Calculated properties

When the uranium osmium carbide U2OsC2 (I4/mmm, #139) is calculated with r2SCAN, the net magnetic moment μ is 0.39 μ_B/atom. When intermetallic Zr3Ti3GaBi2 (P-62m, #189) (biaxially strained by +2.4% in the (0001) plane) is calculated with PBEsol, the N(E) within ~0.2 eV of EF is 0.470 states/eV per atom, the total energy per atom referenced to zero strain is 12.86 meV atom⁻¹ and the mean in-plane stress σ∥ (positive = tensile) is 3.989 GPa.